Formula  Symmetry  Case  Functional  Remark  Result
Bi3 S2 Te1  P-3m1, No. 164  C_S defect (6-fold site), 1 in 12  DFT (LDA)  doubtful: it includes the strain energy of another functional's geometry  ΔE_sub 4.7 eV
Al2 Cd1 Cu4 Te8 Zn1  Amm2, No. 38  -  BLYP  -  density of states N(E) averaged over approximately EF ± 0.4 eV 0.472 states/eV per atom
Al3 Rh1 Ru2(110)  P4/mmm, No. 123  6.3 Å film  DFT (PBEsol)  -  vacuum work function 4.8 eV
Al8 Mo2 Ta1 Ti1  Imm2, No. 44  V_Al[0] defect (next to 8 Al, 2 Mo, 1 Ta and 1 Ti), 36-atom cell  DFT (r2SCAN)  -  density of states N(E) averaged over approximately EF ± 0.4 eV 0.524 states/eV per atom
WMoVSe6  Cm  -  r²SCAN+D3(BJ)  -  mean interlayer d-spacing 6.431 Å
Bi2 F8 Zn1(010)  C2/m, No. 12  7.3 Å film  DFT (r2SCAN)  -  CBM depth below vacuum 3.1 eV
Y8C2Se3S  C2/m  -  DFT (r2SCAN)  -  average bond length from S to its 6 closest atoms 2.736 Å; average bond length from Se to its 6 closest atoms 2.807 Å
S3 Sn2 Tl2  C2/c, No. 15  V_S[0] defect (2-fold site), 28-atom cell  HISS+SOC  -  theoretical widest gap in the density of states around EF 0.592 eV; theoretical energy gap between occupied and unoccupied states 0.592 eV